Formula; System; Theory; Remark; Energy change on moving the solute from an interstitial site in bulk Cu to its most stable site on either fracture surface [eV]
B at the Σ13 (320)[001] STGB in fcc Cu; solute coverage of one atom per 0.69 nm²; DFT-r2SCAN; not checked against measurements; -1.07